Calculated properties

According to LAK, Ba2SrHfTi2O9 (space group Cmmm) (remark: doubtful: it includes the strain energy of another functional's geometry) has an enthalpy of mixing ΔH_mix from the Cmmm end members Ba2SrTi3O9 and Ba2SrHf3O9 of 8.174 meV per atom.